DFT results

Al3SeS2Cl3 (Pmn2_1) by r2SCAN+rVV10 → atomic volume 24.2 A^3/atom
EuAlF5 (C2/c) by r²SCAN → density 4.44 g/cm^3, E_compound − E_competing phases 42 meV per atom, E_coh per atom 5.39 eV atom⁻¹
LiAg2O2 (P2/m) by r²SCAN → atomic volume 16.6 A^3/atom
Y2NbBe4S (R-3m) by r²SCAN → ΔH_f -0.73 eV atom⁻¹
BeB2H2 (P-3m1) by GGA-PBE → atomic volume 5.7 A^3/atom
Lu4N2S3 (C2/m) by HSE06 → calculated band-gap energy 2.39 eV
FeOsO4 (Pnc2) by r2SCAN+U → density 8.18 g/cm^3
Cs2CrSnCl6 (I4/mmm) by HSE06 → calculated min. direct gap 2.07 eV, density 3.49 g/cm^3